DFT results

Sc6WO12 in R-3, neutral Sc vacancy, Sc-rich by DFT (r2SCAN) → unrelaxed formation energy 15.49 eV, change of net moment 1 μB
Tb5Tl3 in I4/mcm, (100) surface, ending in Tb over Tl by DFT (r2SCAN) → tensile surface stress averaged over directions 0.0 N/m
rhombohedral AlInSb₂ in R3m, In-site vacancy (VIn), in the growth that favours it most by r2SCAN+rVV10 with HSE06 band edges (remark: further charges may be stable) → formation energy with Fermi level in mid gap 1.66 eV
tetragonal FeLaAsO(102) in P4/nmm, top layer FeO, then As by DFT (r2SCAN) → surface energy 0.82 J/m²
tetragonal Os₂BaP₂(101) in I4/mmm, top layer P, then Os by DFT (r2SCAN) → surface energy 1.57 J/m²
orthorhombic PtF₄ in Fdd2, F self-interstitial (Fᵢ) by hybrid DFT (HSE06) → transition level above valence band (0/-1) 1.64 eV, transition level below conduction band (0/-1) 1.79 eV
V4Co5Sb5 in I-4, (312) surface, ending in Co over CoSb, from the bulk band edges by DFT (r2SCAN) → electron affinity 4.01 eV
hieratite (K₂SiF₆), (110) facet, top layer 2 F, then K₂SiF₂, from the bulk band edges by DFT (r2SCAN) → electron affinity 0.51 eV
A-La₂O₃, O self-interstitial (Oᵢ) by hybrid DFT (HSE06) → net spin moment (charge 0) 0 μB, net spin moment (charge -2) 0 μB
triclinic C₁₄H₁₆N₂O₈Zn(120) in P1̄, top layer HO, then H by r2SCAN+rVV10 → filled surface states above valence top 0.11 eV, tensile surface stress averaged over directions 0.1 N/m
triclinic ZrCaGeO₅ in P1̄, Ge-on-Zr antisite defect (GeZr), site 1a at 0 0 0 by r2SCAN with HSE06 band edges (remark: further charges may be stable) → zero phonon line (electron capture at charge +1) 4.38 eV, relaxation energy (electron capture at charge +1) 1.41 eV, mean phonon energy (electron capture at charge +1) 53 meV, lower bound on the Huang Rhys factor (electron capture at charge +1) 26.6, classical barrier to nonradiative capture (electron capture at charge +1) 1.56 eV, emission peak if radiative (electron capture at charge +1) 2.97 eV
trigonal MgCa₂O₃ in P3̄m1, H interstitial defect (Hᵢ), in the growth that favours it most by r2SCAN with HSE06 band edges → formation energy with Fermi level at valence band top (charge +1) -1.45 eV, formation energy with Fermi level at valence band top (charge -1) 6.37 eV